Computed values

Within PBEsol, a (10-11)-oriented Cu3Si2 surface (R-3m, #166) (d_slab = 9.3 Å) is found to have a surface energy of 1.34 J/m².

Within GW (G₀W₀@r2SCAN), a (001)-oriented BaAs3 surface (P2_1/c, #14) (d_slab = 8.5 Å) is found to have a calculated band gap of 1.13 eV.

Within Stillinger-Weber (force field), HgZnCd4S4Se2 (Cm, #8) is found to have a bulk modulus of 63 GPa.

Te_Br (site 2 of 2) in ZrFeBr6 (C2/m, #12) (substituted fraction x = 1/24) was studied in HSE06 (remark: doubtful), where its calculated widest gap near the Fermi level equals 1.247 eV.

Within EAM (force field), Al5TaTi4 (P4/mmm, #123) (remark: doubtful: it relaxed to a cell whose proportions differ from the given one's by over 8%) is found to have an elastic constant C11 of 167.0 GPa, an elastic constant C12 of 38.32 GPa, an elastic constant C13 of 61.00 GPa, an elastic constant C33 of 84.59 GPa and an elastic constant C44 of 27.07 GPa.

V_Pd^{0} (site 3 of 5) in Pd14MnNb (P4/mmm, #123) (supercell size: 32 atoms) was studied in r2SCAN, where its mean outward shift of the defect site's first shell of neighbours equals -0.025 Å and its largest shift of a host atom equals 0.041 Å.

The (001) surface of Zr8CN2 (C2/m) (4.9 Å film) was studied in PET-OMAD-S (machine-learned potential), where its surface energy equals 1.32 J/m².

Within EV93, the (100) surface of MgScZr (I4mm) (8.0 Å film) is found to have a density of states within about 0.2 eV of the Fermi level of 1.047 states/eV per atom.